DFT results

EtOH adsorbed on bare TaC(100), molecular adsorption, coverage 0.78 nm⁻² by r2SCAN+rVV10 => E$_{def}$,surf 0.08 eV, molecular deformation energy on adsorption 0.03 eV, E$_{int}$ between the deformed adsorbate and surface -1.16 eV, change in nonlocal dispersion energy on adsorption -0.27 eV
Hf(NMe2)4 adsorbed on graphite(0001), molecular adsorption, coverage 0.77 nm⁻² by r2SCAN+rVV10 => E$_{def}$,surf 0.00 eV, molecular deformation energy on adsorption 0.09 eV, E$_{int}$ between the deformed adsorbate and surface -0.86 eV, change in nonlocal dispersion energy on adsorption -0.65 eV